First-principles data

formula	case	functional	remark	result
InGaZnO4 in a low-density amorphous state at 4.75 g/cm³	H atom (neighbours In at 1.79 Å (which has 4 O), In at 2.13 Å (5 O); nearest O at 2.63 and 2.78 Å) at an O vacancy holding two H (charge 0; as two H on metals; the missing O was bonded to 2 In, 1 Ga and 1 Zn; nearest metals In at 2.0 Å, Ga at 2.3 Å, In at 2.5 Å, Zn at 2.5 Å and Zn at 3.4 Å)	LAK on r2SCAN geometries	such values missed their lab check, which had only other elements; a learned potential made the glass	²H C_Q 0.060 MHz; EFG asymmetry parameter η 0.25
Mo(110) with 3.6×10¹⁴ Cl/cm² on its terrace	etch step *MoCl3 + *Cl → MoCl4(g) (the Mo is an adatom, and takes Cl from the terrace), lateral cell area of 1.12 nm²	r2SCAN+rVV10	not checked against measurements; the open-shell product is less sure	ΔE to the separated products 5.84 eV; desorption energy of the gaseous product from its lowest adsorbed form found 5.89 eV
the first intermediate in the aqueous cleavage of the Si-O bond of SiF3-OSi(OH)3 (a cluster model of SiO2) by OH⁻	3 further explicit waters, etchant at 1 mol/L, associative path; at this point: adduct	ωB97M-V/SMD//B3LYP-D4	-	Wiberg index of the scissile Si–O bond to the leaving group 0.69; IAO net charge q(Si) of the central atom 2.00 e; q_IAO(leaving O) -1.03 e
(110) face of tungsten with a half monolayer of atomic oxygen adsorbed in threefold hollow positions (2×1 periodicity)	reaction Hf(NMe2)4 → C8H23HfN4* + H* (by C-H scission, on the surface's metal atoms; Hf(NMe2)4 = tetrakis(dimethylamido)hafnium), lateral cell area: 1.13 nm²	rev-vdW-DF2//r2SCAN+rVV10	r2SCAN+rVV10 missed its lab check on barriers; the adsorbed molecule has a nearly broken bond	ΔE‡ (from the adsorbed state) 0.56 eV
unsupported (011) nanosheet comprising 8 cationic layers of orthorhombic Pca21-Hf0.5Zr0.5O2	polarization along c, alternating Hf and Zr planes, 3 O replaced by NH per 37 Å² cell on each surface	one-shot HSE06 on r2SCAN+rVV10 orbitals and geometries	not checked against measurements; includes the effect of the field from its faces' net charge; it may have no barrier to the lower form; only metastable	excess energy normalised to surface area, averaged over both sides, taking the crystal and free NH3 and H2O at 0 K as zero 2.860 J/m^2; relative energy ΔE with the bulk m-phase (P21/c) and isolated NH3 and H2O at 0 K as reference states 902.4 meV per cation
4H-SiC	Ti_Si defect, k configuration on the Si sublattice, M(q = 0) = 0 μ_B, M(q = -1) = 1 μ_B	r2SCAN meta-GGA	one charge would lose its carrier to a band; such barriers missed their lab check, and real ones can be far lower	electron capture barrier Eb (classical, CCD, initial charge state q = 0) 0.16 eV
reaction IrO(MeCp)* → Ir(MeCp)* + O* on Ir(211)	-	r2SCAN+rVV10//rev-vdW-DF2	the same calculation in rev-vdW-DF2 missed its lab check	activation barrier relative to the adsorbed reactant 0.40 eV
monoclinic HfO2	Pd_Hf defect, spin-polarized, total moment 1 μB at charge state -1 and 0 μB at charge state -2, not the lowest-energy structure but a metastable one at charge state -2	HSE06 hybrid DFT	a lower electronic state was found	mass-weighted atomic displacement between the relaxed -1 and -2 charge states 2.45 amu^½ Å; max. atomic displacement, -1/-2 0.26 angstrom
excess oxygen atom in a-TaC	mean across supercells, quantum tunneling not included	PBEsol + harmonic transition-state theory on rescaled r2SCAN geometries and vibrations	not checked against measurements; the glass itself settled at a site, which makes this unsure; a most stable site has a host atom moved to another place, and a lower one may have been missed; for H in metallic glasses such barriers are mostly above the measured ones; a learned potential made the glass; may be off by several orders of magnitude	common logarithm of the diffusion coefficient D (m² s⁻¹) at 25 °C -63.5; common logarithm of the diffusion coefficient D (m² s⁻¹) at 100 °C -52.1; common logarithm of the diffusion coefficient D (m² s⁻¹) at 400 °C -31.8
pre-reaction complex of the gas-phase ligand exchange MoCl4 + SiH(CH3)3 → MoHCl3 + SiCl(CH3)3	S = 1	r2SCAN-D4//ωB97X-D3(BJ)	not checked against measurements	relative enthalpy at 298 K (vs. separated reactants) -38.1 kJ mol⁻¹
gas-phase dissociation YCl2(NHMe) → YCl(NHMe) + Cl	-	ωB97M-V//ωB97X-D3(BJ)	not checked against measurements	bond dissociation energy at 0 K 5.46 eV
alpha-quartz SiO2	nearest-neighbor Sn_Si–V_O pair, spin-polarized, total moment 1 μB at charge state +1 and 0 μB at charge state 0	HISS	one charge is never the lowest (negative U); such values missed their lab check	vertical emission energy for radiative capture of an electron by the defect in charge state +1 3.90 eV; E_opt (vertical), electron photoionization to the conduction band from charge 0 8.85 eV; photon energy of vertical emission on hole capture at charge 0, if radiative 0.13 eV; vertical absorption energy for exciting a valence band electron to the defect at charge +1 5.07 eV
Mo(cyclo[CCHCHCHCHCH])(C6H6) adsorbed on Si-terminated Mo3Si(110)	-	rev-vdW-DF2	-	shortest Mo-Si distance (adsorbate Mo, surface Si) 2.61 angstrom; shortest adsorbate-surface Mo-Mo bond length 2.69 angstrom; shortest C-Mo distance (adsorbate C, surface Mo) 2.34 angstrom; longest intra-adsorbate Mo-C bond length 2.36 angstrom; length of the longest C-C bond within the adsorbed species 1.43 angstrom
AlCl3 on F/H-terminated GaN(10-10) (one F atop every surface Ga, one H atop every surface N)	undissociated, 1.01 molecules/nm²	rev-vdW-DF2//r2SCAN+rVV10	not checked against measurements; counts from the monomer, though the vapour can be largely dimers; at best metastable, as a reacted form is lower in r2SCAN+rVV10	adsorbate binding energy Eb (more negative = stronger binding) -1.39 eV
gaseous ReO3F	name: fluorotrioxorhenium	binary-encounter-Bethe (BEB) theory on Hartree-Fock orbitals with an ωB97M-V threshold	not checked against measurements; Hartree-Fock's electronic state may differ from DFT's	maximum of the total ionization cross section σ_ion(E) for electron collisions 7.89 Å²; position of the maximum in the electron ionisation cross-section 109 eV
a bilayer of H-WSTe (Te-W-S from the bottom) on MoSe2 sliding from AbA BaB to AbA CbC stacking	sites lettered from the bottom, anions in capitals, strained to a common lattice	r2SCAN+rVV10	not checked against measurements	interlayer E_bind for AbA BaB stacking 22.98 meV/Å^2; barrier to interlayer sliding (initial stacking AbA BaB) 34.73 meV per unit cell; activation energy per unit area for sliding away from the AbA BaB registry 3.625 meV/Å^2; sliding energy barrier from AbA CbC stacking 1.38 meV per unit cell; interlayer τ_max (sliding from AbA BaB) 685 MPa
electron-impact cracking of MoCl3Br2 gas to MoCl3Br⁺ + Br + 2e⁻	-	ωB97M-V//ωB97X-D3(BJ)	not checked against measurements	thermochemical threshold at 0 K 9.86 eV
unimolecular gas-phase decomposition of BCl(OH)2 to BCl(OH) + OH	-	ωB97M-V//ωB97X-D3(BJ)	not checked against measurements	bond dissociation energy at 0 K 6.34 eV
clean Si(111)-2×2 with adatoms	band of the symmetric C-H stretch of CH3 bonded to Si (one mode per cell) at the reacting site after the step SiH3CH3(g) → SiH2CH3* + H* (at an adatom and the nearest rest atom (bare Si and bare Si)), lateral cell size 1.5 nm²	GGA-PBEsol	not checked against measurements; the product may have lower forms	per-cell infrared absorption intensity for light polarized normal to the surface 2.6 km/mol
amorphous indium gallium zinc oxide with an atomic ratio of In:Ga:Zn = 3:1:2	In atom (bonded to 5 O at 2.11 to 2.21 Å), pristine structure from quench run 5	r2SCAN meta-GGA	such values missed their lab check, which had only other elements; a learned potential made the glass	¹¹⁵In nuclear quadrupole coupling constant (C_Q) 150 MHz; EFG asymmetry parameter η 0.84
Cu (111), bare	reaction HfCp(NMe2)3 → C11H22HfN3* + H* (by C-H scission; HfCp(NMe2)3 = (cyclopentadienyl)tris(dimethylamido)hafnium) at a full inhibitor layer of butyl(dimethylamino)dimethylsilane (bound by SiMe2(nBu)(NMe2) → SiC8H20N* + ½ H2; 1.3 per nm²), lateral cell area: 1.48 nm²	optB88-vdW//r2SCAN+rVV10	not checked against measurements	ΔE‡ relative to the separated reactants 0.20 eV; ΔE‡ (from the adsorbed state) 1.35 eV; shift of the transition-state energy by the inhibitor, inhibited less uninhibited surface, each at its best site 0.73 eV
ZrO2 in the polar orthorhombic Pca2_1 structure with Gd replacing 3.12% and Ga replacing 3.12% of the cations, charge-balanced by vacancies on 1.56% of the O sites	stress-free boundary conditions, one quasirandom Zr30GdGaO63 simulation cell, whole-cell polarization switching that swaps polar and spacer layers	DFT-LDA	not checked against measurements	polarization switching barrier 27.6 meV per formula unit; energy of the polarization-reversed state with respect to the starting state, for a fixed dopant arrangement 15.0 meV per formula unit; spontaneous polarisation along c, taken as half the switched charge 49.7 μC/cm²
appearance of Br⁺ from gaseous FeBr(CO)2 under electron impact (co-products: Fe(CO)2 + 2 e⁻)	-	B2GP-PLYP-D3(BJ)//ωB97X-D3(BJ)	not checked against measurements; the double hybrid and the other functionals disagree; a ground state's spin is unsure; spin-contaminated	thermochemical threshold at 0 K 14.63 eV
layered hexagonal phase of Al0.67Sc0.33N with germanium on 6.25% of the cation sites and a compensating cation-vacancy concentration of 2.08% of those sites, constrained to stay flat	cell and ions relaxed to zero stress, single Al28Sc16Ge3N48 SQS cell	r2SCAN+rVV10	-	volume/cation 21.97 Å3; c/a axial ratio 1.250